Simulation summary

At the r²SCAN+SOC level, the (110) surface plane of W2VGeSi5 in I4mm (6.8 Å film) shows an E_vac − E_F of 4.27 eV.
At the r²SCAN+SOC level, the (110) surface plane of RhBa2 in P42/mnm (10.1 Å film) shows an E_vac − E_F of 2.08 eV.
According to r2SCAN, the (110) surface plane of Rh3Ru in P4/mmm (5.7 Å film) has an E_vac − E_F of 4.90 eV.
At the optB88-vdW level, a freestanding sheet of VMoS4 in C2/m (2 layers) shows an E_vac − E_F of 6.13 eV.
According to MS-B86bl, the (001) surface plane of NiIr in I41/amd (7.5 Å film) has an E_vac − E_F of 5.32 eV.
At the r2SCAN level, a (001) film of WAl (about 12 Å thick ({100} on the underlying cubic axes), with Si for the outermost Al) shows an E_vac − E_F of 4.36 eV.
At the HSE03 level, the (001) surface plane of Mo3Nb2Si10 in Fmmm (11.4 Å film) shows an E_vac − E_F of 3.75 eV.
At the mBEEF level, the (101) surface plane of YGeS in P4/nmm (17.2 Å film) shows an E_vac − E_F of 4.48 eV.